crystal; space group; case; theory; phonon frequency below which 50% of the heat is carried for a grain size of 100 nm [cm^-1]; phonon frequency below which 90% of the heat is carried for a grain size of 100 nm [cm^-1]
SrZr3O4F6; Fm-3m; at 300 K; DFT-r2SCAN; 76; 272